At the PBE0-D3(BJ)//ωB97X-D3(BJ) level, the gas-phase electron-impact dissociative ionization Hf(NH$_2$)$_2$ + e⁻ → NH$_2$⁺ + Hf(NH$_2$) + 2e⁻ (remark: not checked against measurements; the spin-orbit correction may lower a closed shell slightly too much) shows a thermochemical threshold energy at 0 K of 15.44 eV.
At the r²SCAN-D4//ωB97X-D3(BJ) level, the CHF$_2$CH + H⁺ + 2e⁻ channel in the electron ionization of gas-phase CHF$_2$CH$_2$ (parent molecule: 2,2-difluoroethyl radical) (remark: not checked against measurements) shows a thermochemical threshold energy at 0 K of 18.21 eV.
At the ωB97M-V//ωB97X-D3(BJ) level, the gas-phase ion-pair formation e⁻ + tBuCl → tBu⁺ + Cl⁻ + e⁻ (parent molecule: tert-butyl chloride) (remark: not checked against measurements) shows a thermochemical threshold energy at 0 K of 6.64 eV.
According to r²SCAN-D4//ωB97X-D3(BJ), the gas-phase dissociative ionization e⁻ + AsH2(OiPr) → AsH(OiPr)⁺ + H + 2 e⁻ (remark: not checked against measurements) has a thermochemical threshold energy at 0 K of 10.56 eV.
At the PBE0-D3(BJ)//ωB97X-D3(BJ) level, the gas-phase ion-pair formation e⁻ + nacnac → CH3NC(CH3)CHC(CH3)NCH2⁺ + H⁻ + e⁻ (parent molecule: the neutral radical of the N,N'-dimethyl-2,4-pentanediiminato ligand) (remark: not checked against measurements) shows a thermochemical threshold energy at 0 K of 8.82 eV.
According to CCSD(T)//ωB97X-D3(BJ), the gas-phase ion-pair formation e⁻ + THF → C4H7O⁺ (SMILES [CH]1CCCO1) + H⁻ + e⁻ (parent molecule: tetrahydrofuran) (remark: not checked against measurements) has a thermochemical threshold energy at 0 K of 9.42 eV.
At the PBE0-D3(BJ)//ωB97X-D3(BJ) level, the gas-phase ion-pair formation e⁻ + Si(vinyl)F → SiF⁺ + C2H3⁻ + e⁻ (remark: not checked against measurements) shows a thermochemical threshold energy at 0 K of 10.57 eV.
According to B2GP-PLYP-D3(BJ)//ωB97X-D3(BJ), the electron-impact fragmentation of OsO$_2$Cl$_2$ gas into the cation OsOCl$_2$⁺ and the atomic anion O⁻ (remark: not checked against measurements) has a thermochemical threshold energy at 0 K of 12.67 eV.